| crystal | symmetry | case | theory | remark | result |
|---|---|---|---|---|---|
| trigonal CdHgZnS3 | P3m1 | Ag at the Cd position (site 2 of 2), x_Ag = 16.7% | GGA-PBE | doubtful | net spin moment of the cell 0.375 μB; largest spin moment on one atom 0.050 μB |
| trigonal In2CS | P3m1 | Sn at the In position (4-fold site), +1% biaxial strain in the (0001) plane (indexed on the ordered cell), 25% Sn doping | MS2 | doubtful: the moment doesn't fit the electron count, so bands are partly filled on this k-mesh | net spin moment of the cell 0.684 μB; largest spin moment on one atom 0.134 μB |
| cubic Ge3N4 | I-43d | neutral interstitial N, 28-atom supercell | PBE+D3 | - | net spin moment of the cell 1 μB; largest spin moment on one atom 0.305 μB |
| monoclinic GeSi5N8 | Pm | C at the N position (site 6 of 8), 1 out of 24 | r2SCAN+rVV10 | - | net spin moment of the cell 1 μB; largest spin moment on one atom 0.411 μB |
| trigonal GaAl3N4 | P3m1 | neutral Al vacancy defect (site 3 of 3), 32-atom supercell | r²SCAN | doubtful: the moment doesn't fit the electron count, so bands are partly filled on this k-mesh | net spin moment of the cell 1.986 μB; largest spin moment on one atom 0.470 μB |
| K4NaCl5 | R-3m | Se substituting for Cl (site 2 of 3), 1 in 15 | GGA-PBE | - | net spin moment of the cell 1 μB; largest spin moment on one atom 0.497 μB |
| trigonal Mo4STe7 | P3m1 | neutral Cu interstitial, 36-atom supercell | RPBE | doubtful | net spin moment of the cell 0.352 μB; largest spin moment on one atom 0.171 μB |
| InTeI | - | Sb at the Te position in a sheet, x_Sb = 25% | r²SCAN | doubtful: the cell isn't fully relaxed | net spin moment of the cell 1 μB; largest spin moment on one atom 0.198 μB |
| ZrTiGe2O8 | Immm | Bi substituting for Ge, 1 in 6 | GGA-PBE | doubtful | net spin moment of the cell 0.333 μB; largest spin moment on one atom 0.066 μB |
| cubic perovskite CsCdF3 | - | Ag at the Cd position, 1 out of 7 | LDA | - | net spin moment of the cell 1 μB; largest spin moment on one atom 0.498 μB |
| rhombohedral MnZn4Se5 | R3m | Br at the Se position (site 1 of 5), x_Br = 20% | GGA-PBE | doubtful: the moment doesn't fit the electron count, so bands are partly filled on this k-mesh | net spin moment of the cell 4.152 μB; largest spin moment on one atom 3.805 μB |
| MgZn3O4 | Pm | neutral Zn vacancy (site 1 of 3), 32-atom cell | GGA-PBE | - | net spin moment of the cell 2 μB; largest spin moment on one atom 0.268 μB |
| Zn3S2Se | R3 | Bi substituting for Zn (site 2 of 4), 1 in 12 | GGA-PBEsol | - | net spin moment of the cell 0.926 μB; largest spin moment on one atom 0.282 μB |
| tetragonal HfZrGe2O8 | I-4 | Ga at the Ge position (site 2 of 2), 1 out of 4 | GGA-PBEsol | - | net spin moment of the cell 1 μB; largest spin moment on one atom 0.099 μB |
| Ge3Si3N8 | P-6 | Al substituting for Ge, 16.7% Al | WC | doubtful | net spin moment of the cell 0.004 μB; largest spin moment on one atom 0.001 μB |
| hexagonal H4NF | P63mc | S at the N position, 1 out of 6 | LAK | doubtful | net spin moment of the cell 0.333 μB; largest spin moment on one atom 0.010 μB |
| cubic CrReO4 | P-43m | N at the O position, x_N = 6.25% | r2SCAN+rVV10 | - | net spin moment of the cell 19 μB; largest spin moment on one atom 3.151 μB |
| Al7Te10 | R32 | Si substituting for Al (site 3 of 3), 1 in 14 | r²SCAN | - | net spin moment of the cell 1 μB; largest spin moment on one atom 0.172 μB |
| LiO | P-62m | N substituting for O (site 2 of 2), 1 in 18 | GGA-PBE | - | net spin moment of the cell 1 μB; largest spin moment on one atom 0.220 μB |
| orthorhombic CoNi3B2 | Fmm2 | Cu at the Ni position (next to 4 B, 3 Co and 8 Ni), x_Cu = 16.7% | GGA-PBEsol | doubtful | net spin moment of the cell 0.685 μB |
| altaite (PbTe) | - | Sb at the Pb position, x_Sb = 25% | LDA | doubtful | net spin moment of the cell 0.001 μB; largest spin moment on one atom 0.000 μB |
| tetragonal SiO2 | I41/amd | N at the O position, x_N = 5% | PBE+D4 | - | net spin moment of the cell 1 μB; largest spin moment on one atom 0.886 μB |
| MgCdZnO3 | P-3m1 | neutral O vacancy (next to 6 Mg), 48-atom cell | GGA-PBE | doubtful: the moment doesn't fit the electron count, so bands are partly filled on this k-mesh | net spin moment of the cell 0.977 μB; largest spin moment on one atom 0.026 μB |
| trigonal WMoS2Se2 | P3m1 | neutral S on the Mo site, 24-atom supercell | PBE+D3(BJ) | doubtful: the moment doesn't fit the electron count, so bands are partly filled on this k-mesh | net spin moment of the cell 0.563 μB; largest spin moment on one atom 0.058 μB |
| hexagonal WOSe | P-6m2 | Nb at the W position (next to 6 O), x_Nb = 25% | r²SCAN | doubtful | net spin moment of the cell 0.466 μB; largest spin moment on one atom 0.238 μB |
| monoclinic Sc4AlN5 | C2/m | neutral Sc vacancy defect (site 1 of 2), 30-atom supercell | GGA-PBE | doubtful: the moment doesn't fit the electron count, so bands are partly filled on this k-mesh | net spin moment of the cell 0.691 μB; largest spin moment on one atom 0.153 μB |
| tetragonal Sr2TiSnO6 | I4/m | Ga at the Sn position, 1 out of 4 | GGA-PBE | doubtful | net spin moment of the cell 0.451 μB; largest spin moment on one atom 0.039 μB |
| hexagonal Ge2Bi2Te5 | - | neutral interstitial Ge, 36-atom supercell | LDA | doubtful | net spin moment of the cell 0.000 μB |
| monoclinic NiPO3 | C2/m | neutral O vacancy defect (site 2 of 2), 30-atom supercell | rev-vdW-DF2 | not the ground state | net spin moment of the cell 10 μB; largest spin moment on one atom 1.547 μB |
| tetragonal HfZr3O8 | P-4m2 | La at the Zr position (site 1 of 2), x_La = 8.33% | PW91 | doubtful | net spin moment of the cell 1 μB |
| beta-Si3N4 | P63/m | neutral N vacancy defect (site 2 of 2), 28-atom supercell | GGA-PBEsol | - | net spin moment of the cell 1 μB; largest spin moment on one atom 0.049 μB |
| Ga4Al2PAs5 | P3m1 | Ti substituting for Ga (site 4 of 4), 1 in 12 | GGA-PBEsol | - | net spin moment of the cell 0.998 μB; largest spin moment on one atom 0.706 μB |